P segregated at the fcc Cu Σ5 (210)[001] symmetric tilt GB, occupying Cu lattice sites, 1.17 solutes per nm² by r2SCAN meta-GGA -> minimum P-Cu distance 2.21 Å, q_Bader(P solute) -0.61 e, solute-induced expansion normal to the boundary (relative to the clean boundary) -0.01 Å